1. K2Sb4O7 (C2/c): r²SCAN V/N 20.4 A^3/atom
2. orthorhombic Ga3Co5Ge2 (#63): r²SCAN V/N 12.9 A^3/atom
3. cubic LiK2AsF6 (#225): r²SCAN V/N 13.7 A^3/atom
4. Ru2ZrSi (Fm-3m): r²SCAN V/N 14.7 A^3/atom